crystal & space group & system & theory & electron-phonon mass enhancement parameter λ & electronic mean free path at room temperature [nm] \\
\hline
TaNbMo & Imma & with the lattice vectors of ZrNbMo & DFT-PBEsol & 0.326 & 8.343 \\
TiNbRh4Al2 & Pmm2 & - & DFT-r2SCAN & 0.556 & 2.344 \\